First-principles data

Formula	Space group	System	Method	Volume [Å3/atom]
Zr-W-Pt compound Zr6WPt	I4/mmm, #139	3 GPa	hybrid DFT (HSE06)	20.2